Calculated properties

Crystal & System & Method & Remark & ΔEa,app (covered − clean), with gas-phase reference states [eV] \\
\hline
reaction Ir(C2H4)2(Cp)* → Ir(C2H4)2* + (Cp)* on Ir(111) precovered with 5.0 O per nm² & lateral cell area: 1.61 nm² & rev-vdW-DF2 & this method missed its lab check on clean surfaces' barriers; the clean surface's value is doubtful; the saddle is mainly another motion than the bond's breaking & 0.48 \\
NH3* → NH2* + H* on Rh(211) at a MeCp precoverage of 1.7 nm⁻² & lateral cell area: 1.78 nm² & r²SCAN+rVV10//rev-vdW-DF2 & the same calculation in rev-vdW-DF2 missed its lab check on clean surfaces' barriers; the layer has a lower arrangement that the search missed; the slab's lower magnetic state isn't used; the clean surface's cell may differ in width & 0.30 \\
splitting of surface-bound CH3OH into surface-bound CH2OH and H on the ruthenium (0001) surface already carrying 1.9 cyclopentadienyl ligands per square nanometer & lateral cell area: 1.59 nm² & optB88-vdW//rev-vdW-DF2 & the same calculation in rev-vdW-DF2 missed its lab check on clean surfaces' barriers; the clean surface's cell may differ in width & 0.19 \\
CH3CH2I(a) → CH2CH2I(a) + H(a) on the Mo(110) surface with a preadsorbed bromine density of 5.3 atoms/nm² & lateral cell area: 1.12 nm² & optB88-vdW//rev-vdW-DF2 & the same calculation in rev-vdW-DF2 missed its lab check on clean surfaces' barriers; the layer rearranges into a higher form than its reference, and a lower one may exist; the clean surface's value is doubtful; the saddle is mainly another motion than the bond's breaking; further bonds break past the saddle & 0.70 \\